Q: What does RPBE on rescaled r2SCAN geometries give for Mo₃Si (Pm3̄n, No. 223) (remark: not checked against measurements)?
A: The ballistic conductance per cross-sectional area of the bulk crystal for [11̄0] transport at room temperature is 0.764 ×10¹⁵ S/m².

Task: estimate the r2SCAN ΔSCF on r2SCAN+rVV10 geometries result for a surface O atom (bonded to 3 Ru, and to Ta of the adsorbate; 0.1 Å above the adsorbate-free surface's top heavy atom) beside intact adsorbed TaF5 on Ru(0001), with a quarter layer of O in hcp hollows (2×2) (coverage 0.99 per nm²) (remark: its lab check passed, but had no case like this).
Answer: O 1s binding energy (referenced to the Fermi level, calibrated to one measured line) 530.62 eV

Task: estimate the PBEsol ΔSCF on r2SCAN+rVV10 geometries result for a surface Co atom (bonded to 9 Co, and to F of the adsorbate; level with the adsorbate-free surface's top heavy atom; one of 6 alike) beside reacted ClF3 (split into Cl (on Co) and 3 × F (on Co)) on Co(0001) (clean surface) (adsorbed at an areal density of 1.19/nm²) (remark: its lab check passed, but had no case like this; its calibration, in a metal, may not carry over; other products may be lower; about the mean of a spin-split line).
Answer: Co 2p3/2 binding energy (referenced to the Fermi level, calibrated to one measured line) 778.18 eV

Q: What does HSE06 on r2SCAN geometries give for an O atom (bonded to 4 In; 3.02 Å from the defect) at an O vacancy holding one H (charge -1; as H on metal; the missing O was bonded to 3 In; nearest metals In at 2.1 Å, In at 2.2 Å, In at 2.3 Å, In at 2.6 Å and In at 3.6 Å) in amorphous indium gallium zinc oxide with an atomic ratio of In:Ga:Zn = 10:1:1 (remark: such values missed their lab check; a learned potential made the glass; it may ionize in a larger cell; metals trap two of the electrons, and in HSE06 such forms are almost never as stable as charge +1)?
A: The oxygen-17 quadrupolar coupling C_Q is 2.13 MHz.

Task: estimate the PBEsol on r2SCAN geometries result for normal-density amorphous SiO₂ prepared by bond switching with a single Zn interstitial (net charge 0, mean of per-cell minimum-energy sites) (remark: not checked against measurements; the glass is a bond-switching model).
Answer: dissolution energy relative to bulk Zn 1.54 eV and solution energy referenced to the isolated Zn atom -0.04 eV

Q: What does rev-vdW-DF2 give for solid Ni(C10H20N3S2)2 (C10H20N3S2 has SMILES CCN(CC)C(=S)N=C([S-])N(CC)CC) (molecular crystal, space group P-1, 2 formula units per primitive cell) (remark: this method missed its lab check on differences between like compounds; this functional's sublimation energies depend on the pseudopotentials)?
A: The energy of sublimation in the static-lattice approximation is 221.2 kJ/mol, the heat of sublimation at 298 K is 218.0 kJ/mol, the energy required to separate the crystal into isolated molecules frozen at their crystal geometry is 229.4 kJ/mol and the energy of the gas-phase optimised molecule relative to the isolated molecule in its crystal conformation is -8.2 kJ/mol.

Task: estimate the LDA on r2SCAN+rVV10 geometries result for a short-circuited capacitor of tetragonal P4mm PbTiO₃(001) with Ir-terminated IrAl(001) electrodes (16 cation planes thick, ending in TiO2 below and PbO above, CsCl-type IrAl strained to fit the film, abrupt single-domain model, polarized toward the top interface) (remark: the same calculation in HSE06 missed its lab check; the electrode is strained by up to 8.3%).
Answer: electron Schottky barrier height with polarization pointing away from the interface 0.56 eV, Schottky barrier for electrons ΦBn (P toward the contact) 0.52 eV, depth of the valence-band maximum below the electrode Fermi level (P away from the interface) 1.08 eV and hole Schottky barrier height with polarization pointing toward the interface 1.12 eV

Q: What does LAK with a full core hole on r2SCAN geometries give for an O atom (neighbours Ga at 1.86 Å (which has 4 O), Zn at 1.96 Å (4 O), In at 2.15 Å (5 O), Zn at 2.29 Å (4 O); 2.83 Å from the defect) at an O vacancy (charge +2; the missing O was bonded to 1 In, 1 Ga and 2 Zn; nearest metals In at 2.2 Å, Zn at 2.6 Å, Zn at 2.8 Å, Ga at 2.9 Å and Zn at 3.0 Å) in amorphous indium gallium zinc oxide with an atomic ratio of In:Ga:Zn = 5:1:6 (remark: such values missed their lab check; a learned potential made the glass; the structure isn't a minimum in HSE06)?
A: The change in oxygen K-edge X-ray absorption onset energy from that of the same atom without the defect is -0.83 eV and the shift in the center of gravity of the O K-edge absorption relative to the same atom without the defect is 0.03 eV.